Q: What does r²SCAN give for hexagonal AlZr<sub>2</sub> (space group P-62m, #189)?
A: The theoretical density is 5.490 g/cm³, the mean nearest-neighbour distance is 2.992 Å, the lattice parameter a is 5.526 Å, the lattice parameter c is 4.791 Å and the average distance from the Zr site to its 12 nearest neighbors is 3.137 Å.
When AlZr2 (phase not stated) is measured, the density is 5.654 g/cm³ (X-ray density).

Task: estimate the r²SCAN result for tetragonal InNiLa<sub>2</sub>C (space group P4/mmm, #123).
Answer: theoretical density 6.810 g/cm³, mean nearest-neighbour distance 2.508 Å, lattice parameter a 5.561 Å, lattice parameter c 3.653 Å and average distance from the In site to its 22 nearest neighbors 3.833 Å